DFT results

Within r2SCAN meta-GGA, the oxygen-oxygen pair (O<sub>C</sub>–O<sub>i</sub>) in 4H-SiC (P6<sub>3</sub>mc) (4H polytype, charge 0, C1 but nearly Cs symmetry, local vibrational mode: the 2nd highest of 3, an asymmetric Si-O-Si stretch) is found to have a harmonic isotopic frequency shift on replacing ¹⁶O with ¹⁸O at both O sites of the defect of -47.7 1/cm.

Within r2SCAN meta-GGA, the carbon-chlorine pair (C<sub>Si</sub>–Cl<sub>i</sub>) in Si (charge +1, C1 symmetry, local vibrational mode: the 2nd highest of 3, mainly a stretch of Si-C) is found to have a harmonic isotopic shift Δν relative to ¹²C on ¹³C labeling of the defect's C atom of -18.2 1/cm and a harmonic frequency shift on substituting ³⁰Si for ²⁸Si at a neighboring site 2.01 Å from the defect C atom of -2.5 1/cm.